Within r²SCAN+rVV10, polar Pca2₁ Hf0.75Zr0.25O2 containing Mg on 3.12% of cation sites together with compensating O-site vacancies on 1.56% of O sites (0 GPa, Hf23Zr8MgO63 quasirandom supercell, single configuration) is found to have an average QTAIM atomic charge of Mg of 1.77 e, an average QTAIM atomic charge of Hf of 2.73 e, an average QTAIM atomic charge of Zr of 2.69 e and an average QTAIM atomic charge of O of -1.36 e.